Calculated properties

crystal  symmetry  method  Zn2SeTe–Zn2STe mixing energy (P3m1 endmembers as reference) [meV atom⁻¹]
trigonal Zn6Se2STe3  P31m  r2SCAN+SOC  -1.363